low-density amorphous InGaZnO4 (4.75 g/cm³), Ga atom (bonded to 4 O at 1.83 to 1.88 Å), no defects, quench #4 by r²SCAN (remark: such values missed their lab check; a learned potential made the glass) -> ⁷¹Ga QCC (C_Q) 15.5 MHz, quadrupole asymmetry parameter η 0.22